Calculated properties

## MnP-type WP (space group Pnma), +2% biaxial strain in the (010) plane
DFT-r2SCAN results
lowest Γ-point phonon frequency excluding acoustic modes (imaginary reported as negative): 111.9 cm^-1